When PbSnCa4Te6 in C2/m, no. 12 is calculated with r2SCAN+rVV10, the hole mass (harmonic mean over directions) is 0.215 m_e.

We ran DFT-LDA on AlInScN3 in P3m1, no. 156 and found that its hole mass (harmonic mean over directions) is 0.698 m_e.

We ran N12 on MgY2SnN4 in I-42m and found that its hole mass (harmonic mean over directions) is 1.909 m_e.

We ran DFT-LDA on ordered Mg0.8Cd0.2S in R3m, no. 160 and found that its hole mass (harmonic mean over directions) is 0.547 m_e.

When ScYO4 in Cm, no. 8 is calculated with DFT-LDA, the hole mass (harmonic mean over directions) is 1.876 m_e.

We ran r2SCAN meta-GGA on MgZn2AsClI2 in Pm (remark: doubtful) and found that its hole mass (harmonic mean over directions) is 0.395 m_e.

We ran DFT-LDA on Mg2Pb3S3Se2 in R3m, no. 160 (remark: doubtful: the gap is so narrow that the bands may be inverted) and found that its hole mass (harmonic mean over directions) is 0.207 m_e.

We ran GGA-PBEsol on ordered Rb0.5K0.5HI2 in I222, no. 23 and found that its hole mass (harmonic mean over directions) is 0.733 m_e, its shear modulus (Hill average) is 5.23 GPa, its Young's modulus (Hill average) is 13.41 GPa, its Poisson's ratio (Hill average) is 0.281 and its longitudinal speed of sound in a polycrystal is 2.143 km/s.